First-principles data

1. Na2PbGe2Te4 (C2/m): r²SCAN avg. NN distance at the Na site (14 neighbors) 3.734 angstrom
2. BaNa2Pb2Te4 (C2/m): PBEsol avg. NN distance at the Na site (14 neighbors) 3.916 angstrom
3. NaO6Rb (C2/m): r²SCAN avg. NN distance at the Na site (14 neighbors) 2.793 angstrom